Within RPBE on r2SCAN geometries, P substituting for Ta in amorphous Ta50N32O18 (averaged over sites) (remark: not checked against measurements; a learned potential made the glass; other atoms move most in some hops; some hops differ from the host atom's; only 2 sites gave a value; sites were chosen for an easy hop of the host's atom) is found to have an activation energy of the vacancy hop relative to Ta's own (barrier difference less binding) of 0.75 eV.
Within RPBE on r2SCAN geometries, Be on Ta's site in amorphous TaB2 (mean over sites) (remark: not checked against measurements; a learned potential made the glass; some hops end in hardly any well; some hops differ from the host atom's; only 2 sites gave a value; sites were chosen for an easy hop of the host's atom) is found to have an activation energy of the vacancy hop relative to Ta's own (barrier difference less binding) of -0.82 eV.